Calculated properties

Crystal & Case & Method & Remark & Principal ²⁷Al hyperfine value (smallest in size) [MHz] & Principal ²⁷Al hyperfine value (middle in size) [MHz] & Principal ²⁷Al hyperfine value (largest in size) [MHz] \\
\hline
2H-aluminum nitride & Al antisite on the N site (Al_N), charge +1, spin 3/2, about C3v symmetry, nucleus: Al with 4 Al at 2.37 to 2.39 Å, part of the defect and with the most spin & HSE06 hybrid DFT & the isotropic part lacks core polarization & 61.4 & 63.4 & 63.4 \\